| Formula | Case | Theory | Remark | Result |
|---|---|---|---|---|
| gas-phase protolysis MoO2(acac)2 + CH3CH(CH3)OH → MoO2(CH3CH(CH3)O)(acac) + Hacac | Hacac: acetylacetone (enol), acac: acetylacetonate | transition-state theory with Eckart tunneling on PW6B95-D3(BJ)//ωB97X-D3(BJ) | the same calculation in ωB97M-V missed its lab check on rates; overstated, as the saddle lies below the reactants | log10 of the high-pressure-limit rate constant (cm³ molecule⁻¹ s⁻¹) at 100 °C -14.6; log10 of the high-pressure-limit rate constant (cm³ molecule⁻¹ s⁻¹) at 200 °C -14.9; log10 of the high-pressure-limit rate constant (cm³ molecule⁻¹ s⁻¹) at 300 °C -15.1; log10 of the high-pressure-limit rate constant (cm³ molecule⁻¹ s⁻¹) at 400 °C -15.2 |
| gas-phase protolysis of the iridium acetylacetonate Ir(acac)(CO)2 by HBr to give IrBr(CO)2 + Hacac (enol) | Hacac: acetylacetone (enol), acac: acetylacetonate | transition-state theory with Eckart tunneling on r2SCAN-D4//ωB97X-D3(BJ) | the same calculation in ωB97M-V missed its lab check on rates | log10 of the high-pressure-limit rate constant (cm³ molecule⁻¹ s⁻¹) at 100 °C -21.5; log10 of the high-pressure-limit rate constant (cm³ molecule⁻¹ s⁻¹) at 200 °C -19.8; log10 of the high-pressure-limit rate constant (cm³ molecule⁻¹ s⁻¹) at 300 °C -18.7; log10 of the high-pressure-limit rate constant (cm³ molecule⁻¹ s⁻¹) at 400 °C -17.9 |
| gas-phase abstraction from the antimony complex Sb(N(CH3)2)3 by O, yielding Sb(CH3NCH2)(N(CH3)2)2 and OH | - | transition-state theory with Eckart tunneling on r2SCAN-D4//ωB97X-D3(BJ) | in ωB97M-V at 300 °C it's limited by collisions, so only an upper bound; overstated, as the saddle lies below the reactants; the pair may be trapped as a complex | log10 of the high-pressure-limit rate constant (cm³ molecule⁻¹ s⁻¹) at 100 °C -9.2; log10 of the high-pressure-limit rate constant (cm³ molecule⁻¹ s⁻¹) at 200 °C -9.2; log10 of the high-pressure-limit rate constant (cm³ molecule⁻¹ s⁻¹) at 300 °C -9.2; log10 of the high-pressure-limit rate constant (cm³ molecule⁻¹ s⁻¹) at 400 °C -9.1 |
| the gas-phase ligand exchange ScBr3 + SiCl4 → ScBr2Cl + SiBrCl3 | - | transition-state theory with Eckart tunneling on r2SCAN-D4//ωB97X-D3(BJ) | not checked against measurements | log10 of the high-pressure-limit rate constant (cm³ molecule⁻¹ s⁻¹) at 100 °C -21.1; log10 of the high-pressure-limit rate constant (cm³ molecule⁻¹ s⁻¹) at 200 °C -19.7; log10 of the high-pressure-limit rate constant (cm³ molecule⁻¹ s⁻¹) at 300 °C -18.9; log10 of the high-pressure-limit rate constant (cm³ molecule⁻¹ s⁻¹) at 400 °C -18.2 |
| gas-phase protolysis NbH3Cp2 + HCl → NbH2Cp2Cl + H2 | - | transition-state theory with Eckart tunneling on ωB97M-V//ωB97X-D3(BJ) | this method missed its lab check on rates | log10 of the high-pressure-limit rate constant (cm³ molecule⁻¹ s⁻¹) at 100 °C -22.2; log10 of the high-pressure-limit rate constant (cm³ molecule⁻¹ s⁻¹) at 200 °C -20.2; log10 of the high-pressure-limit rate constant (cm³ molecule⁻¹ s⁻¹) at 300 °C -18.7; log10 of the high-pressure-limit rate constant (cm³ molecule⁻¹ s⁻¹) at 400 °C -17.7 |
| gas-phase protolysis NiCp2 + HBr → NiCpBr + CpH | - | transition-state theory with Eckart tunneling on ωB97M-V//ωB97X-D3(BJ) | this method missed its lab check on rates; part of the path wasn't followed, so the barrier may be higher | log10 of the high-pressure-limit rate constant (cm³ molecule⁻¹ s⁻¹) at 100 °C -22.2; log10 of the high-pressure-limit rate constant (cm³ molecule⁻¹ s⁻¹) at 200 °C -20.2; log10 of the high-pressure-limit rate constant (cm³ molecule⁻¹ s⁻¹) at 300 °C -18.8; log10 of the high-pressure-limit rate constant (cm³ molecule⁻¹ s⁻¹) at 400 °C -17.9 |
| addition MoO2Cl2(g) + GeH4(g) → Mo(GeH3O)(OH)Cl2(g) | - | transition-state theory with Eckart tunneling on CCSD(T)//ωB97X-D3(BJ) | not checked against measurements; needs a change of spin, so may be far slower; may be far slower at low pressure; a path in another spin may be far faster; its basis overbinds saddles with such heavy atoms, so the barrier is probably too low | log10 of the high-pressure-limit rate constant (cm³ molecule⁻¹ s⁻¹) for the singlet pathway at 100 °C -36.3; log10 of the high-pressure-limit rate constant (cm³ molecule⁻¹ s⁻¹) for the singlet pathway at 200 °C -31.5; log10 of the high-pressure-limit rate constant (cm³ molecule⁻¹ s⁻¹) for the singlet pathway at 300 °C -28.3; log10 of the high-pressure-limit rate constant (cm³ molecule⁻¹ s⁻¹) for the singlet pathway at 400 °C -26.0 |
| CrO2Cl2(g) + CH3CH(CH3)OH(g) → CrO2(CH3CH(CH3)O)Cl(g) + HCl(g) | - | transition-state theory with Eckart tunneling on PBE0-D3(BJ)//ωB97X-D3(BJ) | the same calculation in ωB97M-V missed its lab check on rates | log10 of the high-pressure-limit rate constant (cm³ molecule⁻¹ s⁻¹) at 100 °C -21.6; log10 of the high-pressure-limit rate constant (cm³ molecule⁻¹ s⁻¹) at 200 °C -20.3; log10 of the high-pressure-limit rate constant (cm³ molecule⁻¹ s⁻¹) at 300 °C -19.5; log10 of the high-pressure-limit rate constant (cm³ molecule⁻¹ s⁻¹) at 400 °C -18.8 |
| vapor-phase ligand metathesis of Sn(C2H5)Cl3 with Zn(C2H5)2 giving Sn(C2H5)2Cl2 and Zn(C2H5)Cl | - | transition-state theory with Eckart tunneling on r2SCAN-D4//ωB97X-D3(BJ) | not checked against measurements | log10 of the high-pressure-limit rate constant (cm³ molecule⁻¹ s⁻¹) at 100 °C -18.7; log10 of the high-pressure-limit rate constant (cm³ molecule⁻¹ s⁻¹) at 200 °C -18.2; log10 of the high-pressure-limit rate constant (cm³ molecule⁻¹ s⁻¹) at 300 °C -17.9; log10 of the high-pressure-limit rate constant (cm³ molecule⁻¹ s⁻¹) at 400 °C -17.7 |
| homogeneous gas reaction WO2Cl2 + GeH2 → WO2(GeH2Cl)Cl (bond insertion) | - | transition-state theory with Eckart tunneling on CCSD(T)//ωB97X-D3(BJ) | the same calculation in ωB97M-V missed its lab check on rates; in ωB97M-V at 300 °C it's limited by collisions, so only an upper bound; overstated, as the saddle lies below the reactants; may be far slower at low pressure; its basis overbinds saddles with such heavy atoms, so the barrier is probably too low | log10 of the high-pressure-limit rate constant (cm³ molecule⁻¹ s⁻¹) at 100 °C -9.5; log10 of the high-pressure-limit rate constant (cm³ molecule⁻¹ s⁻¹) at 200 °C -9.5; log10 of the high-pressure-limit rate constant (cm³ molecule⁻¹ s⁻¹) at 300 °C -9.4; log10 of the high-pressure-limit rate constant (cm³ molecule⁻¹ s⁻¹) at 400 °C -9.4 |
| gas-phase proton-transfer reaction HfFI3 + HI → HfI4 + HF | - | transition-state theory with Eckart tunneling on PBE0-D3(BJ)//ωB97X-D3(BJ) | the same calculation in ωB97M-V missed its lab check on rates | log10 of the high-pressure-limit rate constant (cm³ molecule⁻¹ s⁻¹) at 100 °C -18.8; log10 of the high-pressure-limit rate constant (cm³ molecule⁻¹ s⁻¹) at 200 °C -17.8; log10 of the high-pressure-limit rate constant (cm³ molecule⁻¹ s⁻¹) at 300 °C -17.1; log10 of the high-pressure-limit rate constant (cm³ molecule⁻¹ s⁻¹) at 400 °C -16.5 |
| gas-phase oxygen transfer Rh(EtCp) + N2O → RhO(EtCp) + N2 | - | transition-state theory with Eckart tunneling on r2SCAN-D4//ωB97X-D3(BJ) | the same calculation in ωB97M-V missed its lab check on rates; needs a change of spin, so may be far slower; overstated, as the saddle lies below the reactants; a far lower saddle may exist | log10 of the high-pressure-limit rate constant (cm³ molecule⁻¹ s⁻¹) for the triplet pathway at 100 °C -9.4; log10 of the high-pressure-limit rate constant (cm³ molecule⁻¹ s⁻¹) for the triplet pathway at 200 °C -9.4; log10 of the high-pressure-limit rate constant (cm³ molecule⁻¹ s⁻¹) for the triplet pathway at 300 °C -9.3; log10 of the high-pressure-limit rate constant (cm³ molecule⁻¹ s⁻¹) for the triplet pathway at 400 °C -9.3 |
| vapor-phase ligand metathesis of Si(OCH3)4 with Zn(C2H5)2 giving Si(CH2CH3)(OCH3)3 and Zn(C2H5)(CH3O) | - | transition-state theory with Eckart tunneling on ωB97M-V//ωB97X-D3(BJ) | not checked against measurements | log10 of the high-pressure-limit rate constant (cm³ molecule⁻¹ s⁻¹) at 100 °C -27.8; log10 of the high-pressure-limit rate constant (cm³ molecule⁻¹ s⁻¹) at 200 °C -25.5; log10 of the high-pressure-limit rate constant (cm³ molecule⁻¹ s⁻¹) at 300 °C -23.9; log10 of the high-pressure-limit rate constant (cm³ molecule⁻¹ s⁻¹) at 400 °C -22.7 |
| gas-phase oxidative addition of H2O to RhH(PF3)3 to form RhH2(OH)(PF3)3 | - | transition-state theory with Eckart tunneling on PBE0-D3(BJ)//ωB97X-D3(BJ) | the same calculation in ωB97M-V missed its lab check on rates; may be far slower at low pressure | log10 of the high-pressure-limit rate constant (cm³ molecule⁻¹ s⁻¹) at 100 °C -32.1; log10 of the high-pressure-limit rate constant (cm³ molecule⁻¹ s⁻¹) at 200 °C -28.2; log10 of the high-pressure-limit rate constant (cm³ molecule⁻¹ s⁻¹) at 300 °C -25.7; log10 of the high-pressure-limit rate constant (cm³ molecule⁻¹ s⁻¹) at 400 °C -23.8 |
| gas-phase proton-transfer reaction WOCl3F + HCl → WOCl4 + HF | - | transition-state theory with Eckart tunneling on ωB97M-V//ωB97X-D3(BJ) | this method missed its lab check on rates | log10 of the high-pressure-limit rate constant (cm³ molecule⁻¹ s⁻¹) at 100 °C -21.0; log10 of the high-pressure-limit rate constant (cm³ molecule⁻¹ s⁻¹) at 200 °C -19.5; log10 of the high-pressure-limit rate constant (cm³ molecule⁻¹ s⁻¹) at 300 °C -18.4; log10 of the high-pressure-limit rate constant (cm³ molecule⁻¹ s⁻¹) at 400 °C -17.7 |
| gas-phase proton-transfer reaction SiH(CH3)3 + H2 → SiH2(CH3)2 + CH4 | - | transition-state theory with Eckart tunneling on CCSD(T)//ωB97X-D3(BJ) | the same calculation in ωB97M-V missed its lab check on rates | log10 of the high-pressure-limit rate constant (cm³ molecule⁻¹ s⁻¹) at 100 °C -53.6; log10 of the high-pressure-limit rate constant (cm³ molecule⁻¹ s⁻¹) at 200 °C -45.1; log10 of the high-pressure-limit rate constant (cm³ molecule⁻¹ s⁻¹) at 300 °C -39.4; log10 of the high-pressure-limit rate constant (cm³ molecule⁻¹ s⁻¹) at 400 °C -35.3 |